- CuCd$_{2}$InSe$_{4}$ (space group Cm), neutral Cd on the In site, 32-atom supercell, referenced to the pure elements: DFT-r2SCAN E$_{f}$ 0.3 eV